Simulation summary

Calculations on CAs2O5 in P1 with r2SCAN+rVV10 yield a K/μ of 1.60, a P-wave velocity V_P of 3.90 km/s, a transverse sound velocity of 2.28 km/s, a v_m of 2.52 km/s, a Debye temperature (Θ_D) of 312 K and a minimum lattice thermal conductivity of 0.81 W/m·K.
Calculations on Al(OH)2I·2H2O in C2/c with r2SCAN+rVV10 yield a K/μ of 2.31, a P-wave velocity V_P of 3.75 km/s, a transverse sound velocity of 1.97 km/s, a v_m of 2.20 km/s, a Debye temperature (Θ_D) of 288 K and a minimum lattice thermal conductivity of 0.83 W/m·K.
With DFT (r2SCAN), we obtain for Ta9Co2S6 in P-62m (remark: metallic, and in good metals electrons carry most of the heat) a K/μ of 2.17, a P-wave velocity V_P of 4.57 km/s, a transverse sound velocity of 2.44 km/s, a v_m of 2.73 km/s, a Debye temperature (Θ_D) of 311 K and a minimum lattice thermal conductivity of 0.77 W/m·K.
Calculations on Ti2HfS6 in P-31m with r2SCAN+rVV10 yield a K/μ of 1.42, a P-wave velocity V_P of 4.33 km/s, a transverse sound velocity of 2.61 km/s, a v_m of 2.89 km/s, a Debye temperature (Θ_D) of 315 K and a minimum lattice thermal conductivity of 0.71 W/m·K.
Calculations on ErCsS2 in P6_3/mmc with r2SCAN+rVV10 yield a K/μ of 1.66, a P-wave velocity V_P of 4.05 km/s, a transverse sound velocity of 2.34 km/s, a v_m of 2.60 km/s, a Debye temperature (Θ_D) of 255 K and a minimum lattice thermal conductivity of 0.53 W/m·K.
With r2SCAN+rVV10, we obtain for C16H23N3O6 in P1 a K/μ of 2.52, a P-wave velocity V_P of 3.83 km/s, a transverse sound velocity of 1.95 km/s, a v_m of 2.18 km/s, a Debye temperature (Θ_D) of 320 K and a minimum lattice thermal conductivity of 1.0 W/m·K.
With DFT (r2SCAN), we obtain for IrRh2Sc in Cmmm (remark: metallic, and in good metals electrons carry most of the heat) a K/μ of 2.02, a P-wave velocity V_P of 5.53 km/s, a transverse sound velocity of 3.02 km/s, a v_m of 3.37 km/s, a Debye temperature (Θ_D) of 408 K and a minimum lattice thermal conductivity of 1.1 W/m·K.
Calculations on V2FeO6 in C2/c with r2SCAN+U yield a K/μ of 3.53, a P-wave velocity V_P of 5.01 km/s, a transverse sound velocity of 2.27 km/s, a v_m of 2.56 km/s, a Debye temperature (Θ_D) of 319 K and a minimum lattice thermal conductivity of 0.93 W/m·K.
With r2SCAN+rVV10, we obtain for CuGa2Te4 in P-42m (remark: metallic, and in good metals electrons carry most of the heat) a K/μ of 2.40, a P-wave velocity V_P of 3.31 km/s, a transverse sound velocity of 1.71 km/s, a v_m of 1.92 km/s, a Debye temperature (Θ_D) of 186 K and a minimum lattice thermal conductivity of 0.40 W/m·K.
With DFT (r2SCAN), we obtain for Rh6Mg5Y in Cmmm (remark: metallic, and in good metals electrons carry most of the heat) a K/μ of 2.04, a P-wave velocity V_P of 5.28 km/s, a transverse sound velocity of 2.87 km/s, a v_m of 3.21 km/s, a Debye temperature (Θ_D) of 382 K and a minimum lattice thermal conductivity of 0.98 W/m·K.
With DFT (r2SCAN), we obtain for Zn3Co2La in Pmma (remark: metallic, and in good metals electrons carry most of the heat) a K/μ of 1.96, a P-wave velocity V_P of 4.39 km/s, a transverse sound velocity of 2.42 km/s, a v_m of 2.70 km/s, a Debye temperature (Θ_D) of 315 K and a minimum lattice thermal conductivity of 0.79 W/m·K.
Calculations on Sr2BaF6 in I4/mmm with DFT (r2SCAN) yield a K/μ of 2.20, a P-wave velocity V_P of 4.94 km/s, a transverse sound velocity of 2.63 km/s, a v_m of 2.94 km/s, a Debye temperature (Θ_D) of 338 K and a minimum lattice thermal conductivity of 0.85 W/m·K.